| Compound | Case | Functional | Remark | Result |
|---|---|---|---|---|
| SiH3Cl on the Si-terminated tetragonal MoSi2(112) surface at an initial Br coverage of 6.5 atoms/nm² | 1.24 nm² surface supercell | rev-vdW-DF2 | the surface itself rearranges; the layer has a lower arrangement that the search missed | longest Si-H bond length in the adsorbate 1.49 Å; Si–Cl bond length in the adsorbate 2.08 Å |
| Si3H8 adsorbed on the CH3O-precovered Si-terminated TaSi2(10-12) surface (7.9 CH3O/nm²) | 1.53 nm² surface supercell | rev-vdW-DF2 | the surface itself rearranges; the layer rearranges into a lower form than its reference; an adsorbed state may be short-lived; it may split as it lands; the layer has a lower arrangement that the search missed; the search may have missed a lower arrangement of the layer; may include a further rebuilding of the surface | longest Si-H bond length in the adsorbate 1.50 Å; internal Si-Si bond length of the adsorbate 2.35 Å |